Na4SSe [P4/mmm] was studied in PET-MAD-S 1.6+D3(BJ) (machine-learned potential), where its ΔE_mix vs. Fm-3m Na2S and Fm-3m Na2Se equals 3.571 meV atom⁻¹.